DFT results

Task: estimate the PBEsol on HSE06 geometries result for Os on Hf's site in monoclinic HfO2 [P21/c] (charge +3, spin 1/2, about C1 symmetry, nucleus: Hf with 7 O at 2.03 to 2.27 Å, 3.46 Å from the atom with the most spin).
Answer: net spin on the atom (in its Voronoi cell) 0.006 electrons

Task: estimate the DD-PBE0 on HSE06 geometries result for a defect pair of titanium replacing silicon and beryllium replacing silicon (Ti_Si–Be_Si) in 4H-silicon carbide [P6₃mc] (4H polytype, charge -1, spin 1/2, on the hexagonal site of Si and the quasi-cubic site of Si, about C1 symmetry, nucleus: Ti with 4 C at 1.95 to 2.06 Å, part of the defect, 4.42 Å from the atom with the most spin).
Answer: net spin on the atom (in its Voronoi cell) 0.016 electrons